DFT results

| compound | method | remark | result |
|---|---|---|---|
| amorphous tantalum silicon zirconium oxide (Ta<sub>0.54</sub>Si<sub>0.25</sub>Zr<sub>0.21</sub>O<sub>2.27</sub>) | r2SCAN meta-GGA | a learned potential made the glass | total dielectric constant (electronic + ionic) 13.6 |
| amorphous Se-S-Si (42 at.% S and 12 at.% Si, balance Se) | r²SCAN+rVV10 | a learned potential made the glass | mass density ρ<sub>m</sub> 3.007 g/cc; tensile modulus 10.1 GPa; CN_avg 2.24; bond length (mean) 2.218 Å; E<sub>form</sub> -0.130 eV/atom |
| amorphous Si88Al12 oxynitride with 37% N | r²SCAN+rVV10 | a learned potential made the glass | mass density ρ<sub>m</sub> 2.706 g/cc; tensile modulus 140 GPa; average coordination number of the cations 4.03; bond length (mean) 1.694 Å; E<sub>form</sub> -2.17 eV/atom |
| amorphous La<sub>27</sub>Al<sub>12.9</sub>Ba<sub>4.4</sub>O<sub>38.4</sub>N<sub>17.3</sub> | r²SCAN+rVV10 | a learned potential made the glass | mass density ρ<sub>m</sub> 5.559 g/cc; tensile modulus 83.5 GPa; average coordination number of the cations 5.51; bond length (mean) 2.385 Å; E<sub>form</sub> -2.79 eV/atom |
| amorphous Te-Se-Ge (16 at.% Se and 8 at.% Ge, balance Te) | r²SCAN+rVV10 | a learned potential made the glass | mass density ρ<sub>m</sub> 5.422 g/cc; tensile modulus 18.3 GPa; CN_avg 2.35; bond length (mean) 2.722 Å; E<sub>form</sub> 0.0740 eV/atom |
| amorphous Te-Ge-Se (35 at.% Ge and 19 at.% Se, balance Te) | r²SCAN+rVV10 | a learned potential made the glass | mass density ρ<sub>m</sub> 5.087 g/cc; tensile modulus 21.5 GPa; CN_avg 2.72; bond length (mean) 2.580 Å; E<sub>form</sub> -0.0170 eV/atom |
| amorphous Hf50La39Zr11 oxynitride with 13% N | r²SCAN with HSE06's shift | a learned potential made the glass | computed band gap energy by the Tauc method 3.91 eV; refractive index at 633 nm 2.174 |
| amorphous Te-Ge (28 at.% Ge, balance Te) | r²SCAN with HSE06's shift | a learned potential made the glass | refractive index at 1550 nm 4.668 |
| amorphous Si<sub>28.1</sub>B<sub>4.3</sub>Al<sub>3.9</sub>La<sub>2.7</sub>O<sub>37.8</sub>N<sub>23.2</sub> | r2SCAN meta-GGA | a learned potential made the glass | total dielectric constant (electronic + ionic) 7.24 |
| amorphous Si64Al31Ca5 oxynitride with 58% N | r²SCAN with HSE06's shift | a learned potential made the glass | computed band gap energy by the Tauc method 4.99 eV; refractive index at 633 nm 1.848 |
| amorphous Se-Ge-As (23 at.% Ge and 9 at.% As, balance Se) | r²SCAN with HSE06's shift | a learned potential made the glass | refractive index at 1550 nm 2.531 |
| amorphous hafnium barium zirconium oxide (Hf<sub>0.38</sub>Ba<sub>0.37</sub>Zr<sub>0.25</sub>O<sub>1.63</sub>) | r²SCAN+rVV10 | a learned potential made the glass | mass density ρ<sub>m</sub> 6.602 g/cc; tensile modulus 76.1 GPa; average coordination number of the cations 6.32; bond length (mean) 2.369 Å; E<sub>form</sub> -3.55 eV/atom |
| amorphous hafnium lutetium zirconium oxide (Hf<sub>0.35</sub>Lu<sub>0.34</sub>Zr<sub>0.31</sub>O<sub>1.83</sub>) | r²SCAN with HSE06's shift | a learned potential made the glass | computed band gap energy by the Tauc method 5.22 eV; refractive index at 633 nm 2.092 |
| amorphous indium zinc gallium tin oxide (In<sub>0.65</sub>Zn<sub>0.18</sub>Ga<sub>0.11</sub>Sn<sub>0.06</sub>O<sub>1.44</sub>) | r²SCAN+rVV10 | a learned potential made the glass | mass density ρ<sub>m</sub> 6.542 g/cc; tensile modulus 109 GPa; average coordination number of the cations 5.25; bond length (mean) 2.102 Å; E<sub>form</sub> -1.77 eV/atom |
| amorphous titanium tantalum hafnium oxide (Ti<sub>0.59</sub>Ta<sub>0.36</sub>Hf<sub>0.05</sub>O<sub>2.18</sub>) | r²SCAN+rVV10 | a learned potential made the glass | mass density ρ<sub>m</sub> 5.980 g/cc; tensile modulus 121 GPa; average coordination number of the cations 5.79; bond length (mean) 1.967 Å; E<sub>form</sub> -3.21 eV/atom |
| amorphous Si<sub>24.5</sub>Al<sub>15.7</sub>O<sub>34.7</sub>N<sub>25.1</sub> | r²SCAN+rVV10 | a learned potential made the glass | mass density ρ<sub>m</sub> 2.880 g/cc; tensile modulus 163 GPa; average coordination number of the cations 4.12; bond length (mean) 1.751 Å; E<sub>form</sub> -2.16 eV/atom |
| amorphous Te-Ge-Se (39 at.% Ge and 11 at.% Se, balance Te) | r²SCAN with HSE06's shift | a learned potential made the glass; this method failed a lab check: Tauc gap, between like materials | computed band gap energy by the Tauc method 0.461 eV |
| amorphous hafnium aluminum zirconium oxide (Hf<sub>0.39</sub>Al<sub>0.32</sub>Zr<sub>0.29</sub>O<sub>1.84</sub>) | r²SCAN with HSE06's shift | a learned potential made the glass | computed band gap energy by the Tauc method 5.35 eV; refractive index at 633 nm 2.025 |
| amorphous tantalum aluminum oxide (Ta<sub>0.7</sub>Al<sub>0.3</sub>O<sub>2.2</sub>) | r²SCAN+rVV10 | a learned potential made the glass | mass density ρ<sub>m</sub> 6.549 g/cc; tensile modulus 96.6 GPa; average coordination number of the cations 5.19; bond length (mean) 1.911 Å; E<sub>form</sub> -3.06 eV/atom |
| amorphous tantalum lanthanum oxide (Ta<sub>0.73</sub>La<sub>0.27</sub>O<sub>2.23</sub>) | r2SCAN meta-GGA | a learned potential made the glass | total dielectric constant (electronic + ionic) 17.3 |
| amorphous Se-Te-Ge (27 at.% Te and 25 at.% Ge, balance Se) | r²SCAN with HSE06's shift | a learned potential made the glass; this method failed a lab check: Tauc gap, between like materials | computed band gap energy by the Tauc method 1.22 eV |
| amorphous magnesium zirconium titanium lanthanum oxide (Mg<sub>0.29</sub>Zr<sub>0.29</sub>Ti<sub>0.26</sub>La<sub>0.16</sub>O<sub>1.63</sub>) | r²SCAN+rVV10 | a learned potential made the glass | mass density ρ<sub>m</sub> 4.703 g/cc; tensile modulus 115 GPa; average coordination number of the cations 5.78; bond length (mean) 2.130 Å; E<sub>form</sub> -3.43 eV/atom |
| amorphous Ge32Sb10Te58 | r²SCAN+D3 | a learned potential made the glass | E<sub>form</sub> 0.0298 eV/atom |
| amorphous Si<sub>30</sub>Sr<sub>8</sub>O<sub>50.3</sub>N<sub>11.8</sub> | r²SCAN with HSE06's shift | a learned potential made the glass | computed band gap energy by the Tauc method 5.39 eV; refractive index at 633 nm 1.642 |